Computed values

[r2SCAN+U] Cr2Mg2O14P3V (P1): bulk modulus = 147 GPa